Simulation summary

Within HSE06 on r2SCAN geometries, a Zn atom (neighbours O at 1.98, 2.05, 2.09 and 2.33 Å; H at 1.74 Å; nearest metal In at 3.10 Å; 1.74 Å from the defect) at interstitial H (charge -1; as H on metal; nearest metals Zn at 1.7 Å, In at 2.0 Å, Zn at 2.1 Å, Ga at 2.7 Å and Ga at 3.4 Å) in a-InGaZnO4 model prepared by cooling at 270 K/ps (remark: such values missed their lab check; a learned potential made the glass; usually not the lowest form at this charge; the sign means little, as η is near 1) is found to have a ⁶⁷Zn C_Q of -20.8 MHz and a η (EFG) of 0.93.